First-principles data

HSE06 run on theta-alumina, pair made of the oxygen vacancy and the aluminum vacancy (V_O–V_Al), charge 0, spin 1/2, on the Al site with 4 O at a mean 1.77 Å and the O site with 3 Al at a mean 1.83 Å, about Cs symmetry, nucleus: Al with 4 O at 1.73 to 1.80 Å, 3.37 Å from the atom with the most spin, mean of 2 alike (remark: the isotropic part lacks core polarization) finished: principal ²⁷Al hyperfine value (smallest in size) = 0.45 MHz, principal ²⁷Al hyperfine value (middle in size) = -0.95 MHz, principal ²⁷Al hyperfine value (largest in size) = -1.03 MHz